{"compound": "amorphous InGaZnO_x (In/Ga/Zn molar ratio 1/1/2)", "system": "Zn atom (bonded to 4 O at 1.90 to 2.07 Å), defect-free, quenched sample 7", "method": "HSE06 on r2SCAN geometries", "remark": "such values missed their lab check; a learned potential made the glass", "C_Q(⁶⁷Zn) [MHz]": 31.3}
{"compound": "low-density amorphous InGaZnO4 (5.24 g/cm³)", "system": "Zn atom (with a share of the trapped electrons; neighbours O at 2.01, 2.02 and 2.03 Å; nearest metal Zn at 2.56 Å; 1.86 Å from the defect) at an O vacancy with one H 3.7 Å away (charge -1; as H on metal; the missing O was bonded to 1 In and 2 Zn; the metals nearest to the vacant site are In at 1.7 Å, Zn at 1.8 Å, Zn at 1.9 Å, Zn at 2.5 Å and Zn at 3.2 Å)", "method": "HSE06 on r2SCAN geometries", "remark": "such values missed their lab check; a learned potential made the glass; metals trap two of the electrons, and in HSE06 such forms are almost never as stable as charge +1", "C_Q(⁶⁷Zn) [MHz]": -10.8, "quadrupolar asymmetry parameter η_Q": 0.84}
{"compound": "amorphous In-Ga-Zn oxide (In:Ga:Zn = 1:1:4)", "system": "Zn atom (bonded to 4 O; 3.32 Å from the defect) at an O vacancy holding one H (charge -1; as H on metal; the missing O was bonded to 1 In and 2 Zn; nearest metals Zn at 1.6 Å, Zn at 1.8 Å, In at 1.8 Å, In at 2.8 Å and Zn at 2.8 Å)", "method": "HSE06 on r2SCAN geometries", "remark": "such values missed their lab check; a learned potential made the glass; metals trap two of the electrons, and in HSE06 such forms are almost never as stable as charge +1", "C_Q(⁶⁷Zn) [MHz]": 12.7}
{"compound": "a-Ga-Zn-O (cation ratio Ga:Zn = 1:5)", "system": "Zn atom (bonded to 4 O; 3.49 Å from the defect) at interstitial H (charge -1; as H on metal; nearest metals Zn at 1.6 Å, Zn at 1.8 Å, Zn at 3.1 Å, Zn at 3.2 Å and Ga at 3.3 Å)", "method": "HSE06 on r2SCAN geometries", "remark": "such values missed their lab check; a learned potential made the glass; usually not the lowest form at this charge", "C_Q(⁶⁷Zn) [MHz]": -19.8}
{"compound": "a-In-Zn-O (cation ratio In:Zn = 1:5)", "system": "Zn atom (with a share of the trapped electrons; neighbours O at 2.00, 2.03 and 2.06 Å; nearest metal Zn at 2.53 Å; 1.88 Å from the defect) at an O vacancy holding one H (charge -1; as H on metal; the missing O was bonded to 4 Zn; nearest metals Zn at 1.7 Å, Zn at 1.8 Å, Zn at 1.9 Å, Zn at 2.1 Å and Zn at 3.2 Å)", "method": "LAK on r2SCAN geometries", "remark": "such values missed their lab check; a learned potential made the glass; it may ionize in a larger cell; metals trap two of the electrons, and in HSE06 such forms are almost never as stable as charge +1", "C_Q(⁶⁷Zn) [MHz]": -12.8, "quadrupolar asymmetry parameter η_Q": 0.22}
{"compound": "a-In-Zn-O (cation ratio In:Zn = 1:3)", "system": "Zn atom (bonded to 4 O; 2.37 Å from the defect) (the higher in coupling of 2 such) at interstitial H (charge -1; as H on metal; nearest metals Zn at 1.6 Å, Zn at 2.4 Å, Zn at 2.4 Å, Zn at 2.7 Å and Zn at 3.2 Å)", "method": "HSE06 on r2SCAN geometries", "remark": "such values missed their lab check; a learned potential made the glass; usually not the lowest form at this charge; includes a lasting rearrangement of the glass; the sign means little, as η is near 1", "C_Q(⁶⁷Zn) [MHz]": 24.2}
{"compound": "a-Ga-Zn-O (cation ratio Ga:Zn = 1:2)", "system": "Zn atom (bonded to 4 O; 3.84 Å from the defect) (the higher in coupling of 2 such) at an O vacancy (charge 0; the missing O was bonded to 4 Zn; nearest metals Zn at 1.5 Å, Zn at 1.6 Å, Zn at 1.9 Å, Zn at 2.2 Å and Zn at 3.1 Å)", "method": "HSE06 on r2SCAN geometries", "remark": "such values missed their lab check; a learned potential made the glass", "C_Q(⁶⁷Zn) [MHz]": 29.6}
{"compound": "amorphous InGaZnO_x (In/Ga/Zn molar ratio 1/3/6)", "system": "Zn atom (bonded to 4 O; 3.43 Å from the defect) at an O vacancy holding one H (charge -1; as H on metal; the missing O was bonded to 2 Ga and 1 Zn; nearest metals Ga at 1.7 Å, Zn at 1.9 Å, Ga at 2.5 Å, Zn at 3.2 Å and Ga at 3.3 Å)", "method": "LAK on r2SCAN geometries", "remark": "such values missed their lab check; a learned potential made the glass; it may ionize in a larger cell; metals trap two of the electrons, and in HSE06 such forms are almost never as stable as charge +1; the sign means little, as η is near 1", "C_Q(⁶⁷Zn) [MHz]": -34.5}
{"compound": "amorphous InGaZnO_x (In/Ga/Zn molar ratio 2/1/1)", "system": "Zn atom (bonded to 4 O; 3.38 Å from the defect) at an O vacancy (charge 0; the missing O was bonded to 1 In and 2 Ga; nearest metals In at 1.6 Å, Ga at 1.7 Å, Ga at 2.2 Å, Zn at 3.4 Å and Zn at 3.5 Å)", "method": "DFT (r2SCAN)", "remark": "such values missed their lab check; a learned potential made the glass", "C_Q(⁶⁷Zn) [MHz]": 24.3, "quadrupolar asymmetry parameter η_Q": 0.88}
{"compound": "amorphous InGaZnO_x (In/Ga/Zn molar ratio 1/3/2)", "system": "Zn atom (bonded to 4 O; 3.67 Å from the defect) at interstitial H (charge -1; as H on metal; nearest metals Zn at 1.7 Å, Zn at 1.7 Å, Ga at 2.6 Å, Ga at 3.0 Å and Zn at 3.6 Å)", "method": "DFT (r2SCAN)", "remark": "such values missed their lab check; a learned potential made the glass; usually not the lowest form at this charge", "C_Q(⁶⁷Zn) [MHz]": 24.7, "quadrupolar asymmetry parameter η_Q": 0.36}
{"compound": "amorphous InGaZnO_x (In/Ga/Zn molar ratio 2/1/3)", "system": "Zn atom (bonded to 4 O; 2.55 Å from the defect) at interstitial H (charge -1; as a hydroxyl; nearest metals Zn at 2.5 Å, In at 2.5 Å, Zn at 2.5 Å, Zn at 2.6 Å and In at 2.7 Å)", "method": "HSE06 on r2SCAN geometries", "remark": "such values missed their lab check; a learned potential made the glass; it may ionize in a larger cell; metals trap two of the electrons, and in HSE06 such forms are almost never as stable as charge +1", "C_Q(⁶⁷Zn) [MHz]": 16.3}
{"compound": "a-In-Zn-O (cation ratio In:Zn = 1:2)", "system": "Zn atom (bonded to 3 O at 1.89 to 1.93 Å), defect-free, quenched sample 7", "method": "DFT (r2SCAN)", "remark": "such values missed their lab check; a learned potential made the glass", "C_Q(⁶⁷Zn) [MHz]": 51.6, "quadrupolar asymmetry parameter η_Q": 0.17}